Task: estimate the RPBE result for a single Mo adatom on Pt(1 ML, pseudomorphic)/Ru(0001) (remark: the same calculation in r2SCAN+rVV10 missed its lab check on metal adatoms; the added element's arrangement is assumed).
Answer: energy of adsorption from the free atom (negative for stable adsorption) -2.826 eV

Task: estimate the r2SCAN+rVV10 result for a single Ru adatom on Cu(100) with Zn in a quarter of its top layer (remark: this method missed its lab check on metal adatoms; the added element's arrangement is assumed).
Answer: energy of adsorption from the free atom (negative for stable adsorption) -3.900 eV

Task: estimate the r2SCAN+rVV10 result for a single Ru adatom on Pt(1 ML, pseudomorphic)/W(110) (remark: this method missed its lab check on metal adatoms; the added element's arrangement is assumed).
Answer: energy of adsorption from the free atom (negative for stable adsorption) -4.229 eV

Task: estimate the PBEsol result for an isolated Rh adatom on two pseudomorphic Ru layers grown on Rh(111) (remark: the same calculation in r2SCAN+rVV10 missed its lab check on metal adatoms; the added element's arrangement is assumed).
Answer: energy of adsorption from the free atom (negative for stable adsorption) -5.740 eV

Q: What does RPBE give for one Ru atom adsorbed on two W monolayers grown pseudomorphically on Mo(110) (remark: the same calculation in r2SCAN+rVV10 missed its lab check on metal adatoms; the added element's arrangement is assumed)?
A: The energy of adsorption from the free atom (negative for stable adsorption) is -6.089 eV.

Task: estimate the r2SCAN+rVV10 result for a single Cu adatom on Ta(110) with Ge in a quarter of its top layer (remark: this method missed its lab check on metal adatoms; a lower site may have been missed; the clean slab's structure differs between functionals; the added element's arrangement is assumed).
Answer: energy of adsorption from the free atom (negative for stable adsorption) -3.934 eV

Q: What does RPBE give for a single Co adatom atop a coherently strained Cu monolayer on Co(0001) (remark: the same calculation in r2SCAN+rVV10 missed its lab check on metal adatoms; the added element's arrangement is assumed)?
A: The energy of adsorption from the free atom (negative for stable adsorption) is -2.490 eV.